DFT results

[r2SCAN+rVV10] TiSeF8 in I-4: density = 3.05 g/cm³, energy above competing phases = -1 meV/atom, cohesive energy = 4.22 eV/atom
[rev-vdW-DF2] ordered In0.5Al0.5S in I-4m2, No. 119: density = 3.77 g/cm³, energy above competing phases = 89 meV/atom
[r²SCAN] RuNa3O4 in P2/c, No. 13: density = 4.20 g/cm³, energy above competing phases = -68 meV/atom, cohesive energy = 4.21 eV/atom
[r²SCAN] Nb2Si in I4/mcm, No. 140: density = 7.27 g/cm³, cohesive energy = 6.48 eV/atom, states at Fermi level = 0.596 per eV per atom
[r2SCAN+rVV10] TaFe3Se5 in P2_1/m, No. 11: density = 6.44 g/cm³, energy above competing phases = 25 meV/atom, cohesive energy = 4.61 eV/atom, states at Fermi level = 0.16 per eV per atom
[r2SCAN+rVV10] BiNa2IO6 in R-3, No. 148: density = 6.03 g/cm³, cohesive energy = 3.52 eV/atom
[r²SCAN] spinel Ti2MgS4 in Fd-3m, No. 227: density = 2.97 g/cm³, energy above competing phases = 66 meV/atom, cohesive energy = 4.86 eV/atom, states at Fermi level = 0.59 per eV per atom
[r²SCAN] ZrMgSe3 in Imma, No. 74: density = 4.54 g/cm³, energy above competing phases = 38 meV/atom, cohesive energy = 4.49 eV/atom
[r²SCAN] Cr8B in P-4m2: density = 6.64 g/cm³, energy above competing phases = 8 meV/atom, cohesive energy = 3.87 eV/atom, states at Fermi level = 0.21 per eV per atom
[r²SCAN] LaYCrO6 in C2: density = 5.20 g/cm³, energy above competing phases = 5 meV/atom, cohesive energy = 6.19 eV/atom
[r²SCAN] SrCrSnAs2 in R3m: density = 5.30 g/cm³, energy above competing phases = 182 meV/atom, cohesive energy = 3.37 eV/atom, states at Fermi level = 0.42 per eV per atom
[r²SCAN] Ni4Pd6Te in P4/mmm: density = 10.25 g/cm³, cohesive energy = 4.15 eV/atom, states at Fermi level = 1.051 per eV per atom
[r2SCAN+rVV10] AlIn2As3 in I-4m2, No. 119: density = 5.09 g/cm³, energy above competing phases = 13 meV/atom, cohesive energy = 3.47 eV/atom
[r²SCAN] SnGa2Fe in Pnma, No. 62: density = 7.79 g/cm³, energy above competing phases = 154 meV/atom, cohesive energy = 3.33 eV/atom, states at Fermi level = 0.22 per eV per atom
[r²SCAN] NbSiO4 in P1, No. 1: density = 4.15 g/cm³, energy above competing phases = 42 meV/atom, cohesive energy = 6.61 eV/atom
[r2SCAN+rVV10] Bi3AlInCu3 in P-1, No. 2: density = 8.36 g/cm³, energy above competing phases = 47 meV/atom, cohesive energy = 3.37 eV/atom, states at Fermi level = 0.19 per eV per atom
[r2SCAN+U] V2AsO6 in C2: density = 5.15 g/cm³, energy above competing phases = 16 meV/atom
[r²SCAN] Mo5Y in F-43m, No. 216: density = 8.79 g/cm³, energy above competing phases = 267 meV/atom, cohesive energy = 5.11 eV/atom, states at Fermi level = 0.64 per eV per atom
[r²SCAN] Ta3CoB4 in Pmmm: density = 13.00 g/cm³, energy above competing phases = 27 meV/atom, cohesive energy = 7.40 eV/atom, states at Fermi level = 0.34 per eV per atom
[r²SCAN] RuIn2BaO6 in P6_3/mmc, No. 194: density = 6.12 g/cm³, energy above competing phases = 351 meV/atom, cohesive energy = 4.62 eV/atom
[r²SCAN] Sr4CoFeN4 in P21/m: density = 4.80 g/cm³, energy above competing phases = 51 meV/atom, cohesive energy = 4.26 eV/atom
[r²SCAN] Al2Zn2O5 in P2_1, No. 4: density = 4.88 g/cm³, energy above competing phases = 54 meV/atom, cohesive energy = 5.27 eV/atom
[r2SCAN+U] CuSr2SbO6 in Fm-3m, No. 225: density = 6.21 g/cm³, energy above competing phases = 66 meV/atom
[r²SCAN] ordered Sn0.7Ge0.3 in P-3, No. 147: density = 5.53 g/cm³, energy above competing phases = 57 meV/atom, cohesive energy = 3.39 eV/atom, states at Fermi level = 0.15 per eV per atom
[r²SCAN] Hf2GaO4 in P1, No. 1: density = 8.96 g/cm³, energy above competing phases = 90 meV/atom, cohesive energy = 7.02 eV/atom, states at Fermi level = 0.06 per eV per atom
[r2SCAN+rVV10] HfMg2As in Pbcm, No. 57: density = 5.89 g/cm³, energy above competing phases = 90 meV/atom, cohesive energy = 3.85 eV/atom, states at Fermi level = 0.40 per eV per atom
[r²SCAN] AlPtSc2 in Fm-3m, No. 225: density = 6.99 g/cm³, energy above competing phases = 121 meV/atom, cohesive energy = 5.19 eV/atom, states at Fermi level = 0.57 per eV per atom
[r2SCAN+rVV10] Zr3InN5 in P-1, No. 2: density = 6.28 g/cm³, energy above competing phases = 65 meV/atom, cohesive energy = 6.38 eV/atom
[r²SCAN] Ni2SrN2 in I4_1/amd, No. 141: density = 5.08 g/cm³, energy above competing phases = 336 meV/atom, cohesive energy = 4.19 eV/atom
[r²SCAN] BaMgSn2Se6 in P-31m: density = 4.75 g/cm³, energy above competing phases = 40 meV/atom, cohesive energy = 3.55 eV/atom
[r²SCAN] GaCu5O4 in P2_1/c, No. 14: density = 6.41 g/cm³, energy above competing phases = 76 meV/atom, cohesive energy = 4.20 eV/atom
[r²SCAN] PtIrRh2Mn4 in I4/mmm, No. 139: density = 12.15 g/cm³, energy above competing phases = 19 meV/atom, cohesive energy = 5.08 eV/atom, states at Fermi level = 0.93 per eV per atom